Simulation summary

formula; space group; case; method; result; observed
V6ReFe3; R-3m; (01-12) surface; DFT-r2SCAN; specific surface energy 2.91 J m⁻²; -
LiCaBr₃Cl₂; Pnma; -; HSEsol; average volume per atom 27.5 Å3/atom; -
Co₂P; Pnma; -; DFT-r2SCAN; "D_calc 7.75 g/cm³; cohesive energy of the solid 4.69 eV per atom; density of states at the Fermi energy 0.254 per eV per atom"; density = 7.546 g/cm³ (x-ray)
CsPuO₄; P2₁/c; -; DFT-r2SCAN; bulk modulus K 40 GPa; -
La₃Pd₂O₆; I4/mmm; -; DFT-r2SCAN; "D_calc 7.44 g/cm³; formation energy with respect to competing phases 86 meV atom⁻¹; cohesive energy of the solid 6.01 eV per atom; density of states at the Fermi energy 0.14 per eV per atom"; -
Sc₆MoO₁₂; R3̄; -; DFT-r2SCAN; maximum directional lattice thermal conductivity at 300 K from the Boltzmann transport equation with r2SCAN 5.77 W/(m·K); -
Ni₇GeO₁₂; R3; start: r²SCAN; G₀W₀@r2SCAN; "G0W0 quasiparticle band gap (r2SCAN starting point) 1.45 eV; spin splitting of the conduction band edge (r2SCAN+G0W0) 0.00 eV; spin splitting ΔE_VBM (G₀W₀/r²SCAN) 0.09 eV"; -
Ta₄V₂C; Fd3̄m; -; a learned potential, on a structure that the potential relaxed and DFT didn't; "MLIP-relaxed volume (no DFT relaxation) 14.85 Å3/atom; E_f (MLIP energy and geometry, not DFT-relaxed) -0.309 eV per atom; ML-potential decomposition energy (negative if stable, structure relaxed by the potential and not by DFT) 43 meV atom⁻¹"; -
Ru3Ge4As3; Im-3m; (332) surface; DFT-r2SCAN; workfunction 4.60 eV; -
BiTaTeO₆; Pna2₁; -; DFT-r2SCAN; net spin moment 0.00 Bohr magnetons per atom; -
BeSi₂O₅; P2/c; -; DFT-r2SCAN; average volume per atom 11.6 Å3/atom; -
Rh₃IrW₂O₁₂; Cmm2; -; r2SCAN+U; net spin moment 0.00 Bohr magnetons per atom; -
orthorhombic CaGe₂O₅; -; -; r2SCAN, quasi-harmonic to first order; "direction-averaged linear expansion coefficient αL(300 K) computed with the r2SCAN functional 7.0 ppm/K; mean αL (r²SCAN, 300–1000 K) 8.7 ppm/K; mode-averaged Grüneisen parameter at 300 K calculated with the r²SCAN functional 1.21; (∂P/∂T)_V at 300 K (r2SCAN) 3.32 MPa/K"; -
Sr4Si4C3; P21; -; DFT-HSE06; calculated lowest direct bandgap 1.31 eV; -
AgAl₂P₅; I4̄2m; -; HSE06+D3; formation energy from the elements -0.28 eV per atom; -
ordered Sn₀.₅Ge₀.₅Te; R3m; -; r2SCAN+rVV10; maximum directional lattice thermal conductivity at 300 K from the Boltzmann transport equation with r2SCAN 4.52 W/(m·K); -